At the HSE06 hybrid DFT level, PtB in No. 166 (remark: doubtful: it includes the strain energy of another functional's geometry) shows a formation energy of -0.27 eV per atom.
At the DFT (PBEsol) level, CsAuO in No. 63 (remark: doubtful) shows a hole mass (harmonic mean over directions) of 1.845 m_e.
According to MACE-MPA-0 (machine-learned potential), V2WNb2 in No. 166 has a formation energy of 0.04 eV per atom.
At the DFT-LDA level, MnCoNi2 in No. 47 ((001)-plane biaxial strain: -0.75%) shows a calculated band gap of 0.00 eV.
According to DFT (PBEsol), NbMoSe4 in No. 164 (remark: doubtful: it includes the strain energy of another functional's geometry) has a formation energy of -0.79 eV per atom.
At the MACE-MPA-0 (machine-learned potential) level, RhPdNi2Ge2 in No. 99 (ε_[100] = -0.75%, uniaxial) shows an energy relative to the unstrained cell of 0.138 meV/atom and a uniaxial stress, positive in tension of -0.440 GPa.
At the DFT-LDA level, CeCu3B in No. 221 (in the CeRh3B lattice) (remark: doubtful) shows a magnetic moment of 0.20 μB per atom.
At the r2SCAN meta-GGA level, Bi6O8Se in No. 148 (in the Bi6O8S lattice) shows a mean distance to the nearest neighbour of 2.203 Å and a mean distance from the Se site to its 12 nearest neighbours of 3.185 Å.
According to DFT (PBEsol), CaRuFeGe2 in I-4m2 has a volume of 16.9 Å³ per atom.
At the r2SCAN meta-GGA level, Sc3Ir2Hg3 in No. 189 shows a density of 12.02 g/cm³, a mean distance to the nearest neighbour of 2.828 Å, a lattice constant a of 7.506 Å, a lattice constant c of 3.175 Å and a mean distance from the Hg site to its 12 nearest neighbours of 3.091 Å.
At the r2SCAN meta-GGA level, Ag2HgSiSSe3 in Cm shows an onset of strong absorption (10 per μm) of 1.989 eV, a reflectance at 589 nm of 28.18 %, a refractive index at 589 nm of 3.150, an extinction coefficient at 589 nm of 0.567, a refractive index at 193 nm of 2.068 and an extinction coefficient at 193 nm of 1.454.
According to DFT (PBEsol), MgCu2HfTe4 in No. 121 has an electron effective mass of 0.43 electron masses.
At the r2SCAN meta-GGA level, Ca2Ti2As2OCl2 in No. 139 ((001)-plane biaxial strain: -0.75%) shows a magnetic moment of 0.14 μB per atom.
According to MS1, BaSrAl4Ge4 in Cmmm (+3% shear strain between [100] and [001]) has a density of states within about 0.2 eV of the Fermi level of 0.192 states/eV per atom.
According to DFT-LDA, wurtzite BP in No. 186 has a hole mass (harmonic mean over directions) of 0.371 m_e.
According to PBEsol+DMFT, Mn23B6 in No. 225 (1.5 GPa) has a largest lasting moment of a d shell in the paramagnet of 2.517 μB and a largest instantaneous moment of a d shell of 2.973 μB.
According to MACE-MPA-0 (machine-learned potential), CuAg in No. 11 (remark: doubtful; without LO-TO splitting) has a highest zone-center phonon of 181 cm⁻¹.
At the HSE06 hybrid DFT level, UPd4Sn in F-43m shows a magnetic moment of 0.44 μB per atom.
According to SCAN+rVV10, MgAl2SnO6 in P-3m1 (at 6 GPa) has a median energy of the optical transitions of 10.61 eV.
At the DFT-LDA level, Sn2GeZnO4 in No. 6 (remark: doubtful: the gap is so narrow that the bands may be inverted) shows an electron effective mass of 0.35 electron masses.
At the DFT-LDA level, CoNiCu4Al4 in Cm (at 3 GPa) shows a volume of 12.2 Å³ per atom.
At the SG4 level, La4AsSe7 in No. 115 shows a volume of 24.4 Å³ per atom.
According to PET-OMat-S (machine-learned potential), Hg3Zn4Te7 in No. 160 (14% unlike-species pairs, R3m ordering) has a volume of 32.6 Å³ per atom.
At the r2SCAN meta-GGA level, TaNb6WC4 in No. 156 ((0001)-plane biaxial strain: +1%) shows a density of states within about 0.4 eV of the Fermi level of 0.390 states/eV per atom, an energy relative to the unstrained cell of 4.435 meV/atom and a mean in-plane stress, positive in tension of 5.014 GPa.